Calculated properties

Al in Fm$\bar{3}$m, No. 225, H in an interstitial site at the coherent twin boundary with (111) twin plane, relative to the most stable bulk site | r²SCAN (VASP) (remark: not checked against measurements) | site energy ΔE for 3-fold Al coordination, 0.5 Å from the central plane of the planar defect: -0.021 eV | site energy ΔE for 4-fold Al coordination, 1.7 Å from the central plane of the planar defect: 0.010 eV | site energy ΔE for 4-fold Al coordination, 2.9 Å from the central plane of the planar defect: -0.018 eV | site energy ΔE for 4-fold Al coordination, 4.0 Å from the central plane of the planar defect: -0.009 eV | site energy ΔE for 6-fold Al coordination, 8.1 Å from the central plane of the planar defect: 0.105 eV